DFT results

According to r2SCAN+SOC, the (11-20) surface plane of ytterbium zinc arsenide YbZn2As2 in P-3m1 (6.2-Å-thick slab) (remark: doubtful: it includes the strain energy of another functional's geometry) has a surface energy of 0.84 J/m².
According to HSE06, the (001) surface of SrPo in Fm-3m (16.9 Å film) has a surface energy of 0.27 J/m².
According to HSE06, the (100) surface plane of Fe-Pt-Pd compound Fe4Pt2Pd3 in C2/m (8.0-Å-thick slab) (remark: doubtful: it includes the strain energy of another functional's geometry) has a surface energy of 1.83 J/m².
According to r2SCAN+rVV10, the (001) surface of Nb2Mo in I4/mmm (14.6 Å film) (remark: doubtful: it includes the strain energy of another functional's geometry) has a surface energy of 2.94 J/m².
According to LDA, the (101) surface plane of uranium bismuth nitride U2BiN2 in I4/mmm (11.0-Å-thick slab) (remark: doubtful: it includes the strain energy of another functional's geometry) has a surface energy of 1.56 J/m².
According to HSE12s, the (100) surface plane of Fe-Co-Pt compound FeCoPt in I4mm (6.7-Å-thick slab) (remark: doubtful: it includes the strain energy of another functional's geometry) has a surface energy of 2.02 J/m².
At the r2SCAN+SOC level, the (001) surface plane of Mg-Sc-Pt compound MgScPt in Pnma (16.5-Å-thick slab) shows a surface energy of 1.34 J/m².
According to GAM, the (10-11) surface of Co3Ni2 in R-3m (8.5 Å film) (remark: doubtful: it includes the strain energy of another functional's geometry) has a surface energy of 2.52 J/m².